Computed values

Compound, Space group, Case, Theory, Density of states N(E) averaged over approximately EF ± 0.2 eV [states/eV per atom]
tetragonal NiAuSn4(101) surface, P4/mmm, 3.7 Å thick film, PBEsol, 0.615